Calculated properties

| compound | symmetry | functional | elastic shear modulus [GPa] | elastic modulus (E) [GPa] |
|---|---|---|---|---|
| Hf7 Pd8 Sb4 Sn4 | I-4m2, #119 | r2SCAN+rVV10 | 54 | 142 |
| Al1 Ba1 N1 O1 | Cmce, #64 | r2SCAN+rVV10 | 34 | 90 |
| ZnGaON | Pmn21 | r²SCAN | 64 | 170 |
| Li6SrHf2Zr2N8 | R-3m | r²SCAN | 124 | 291 |
| Mo1 Pd2 | Immm, #71 | r²SCAN | 105 | 275 |
| Be2Ge3As2Te | P-4m2 | r2SCAN+rVV10 | 53 | 128 |
| MoO(PO4) | Cc | r2SCAN+U | 45 | 111 |
| Ga2 N1 Y4 | I4/mmm, #139 | r²SCAN | 42 | 107 |
| Ba2 Hf1 N4 Zr1 | P4/nmm, #129 | r²SCAN | 44 | 116 |
| LaYCo | Immm | r²SCAN | 18 | 46 |
| ferric molybdate | Ia-3d, #230 | r2SCAN+U | 29 | 74 |
| La6 O12 U1 | R-3, #148 | r²SCAN | 53 | 140 |
| NaSr4GdAg6(AsO4)6 | P-1 | r²SCAN | 26 | 71 |
| B32 Co3 Mn5 | P2/m, #10 | r²SCAN | 217 | 516 |
| Al1 Ge5 La5 Th1 | P2_1/m, #11 | GGA-PBEsol | 37 | 95 |
| As2 S1 Sc5 | Pnma, #62 | r²SCAN | 53 | 134 |